Simulation summary

| crystal | system | method | remark | Ea(molecular desorption, 250 °C) in the Arrhenius rate law [eV] | log10(A_des / s⁻¹) for molecular desorption at 250 °C | lg(k_des/s⁻¹), molecular desorption, T = 150 °C | lg(k_des/s⁻¹), molecular desorption, T = 250 °C |
|---|---|---|---|---|---|---|---|
| methylated amorphous SiO₂ with 2.8 Si-CH₃/nm² and 1.4 OH/nm² (model of SiOCH) | tetrakis(dimethylamido)zirconium adsorbed, supercell area of 1.45 nm² | transition-state theory on r2SCAN+rVV10 | not checked against measurements; one patch of a glass that a learned potential made; the slab may have a lower form | 1.11 | 22.3 | 9.0 | 11.6 |